* hexagonal BN, complex of a Be substitutional on B and a Si substitutional on B, at the measured lattice, charge +1, spin 1/2, about C1 symmetry, nucleus: B with 3 N at 1.42 to 1.46 Å, 1.46 Å from the atom with the most spin: r²SCAN on HSE06 geometries e²qQ/h for ¹¹B 3.76 MHz, ∫(ρ↑ − ρ↓) dV over the atom's Voronoi cell -0.013 electrons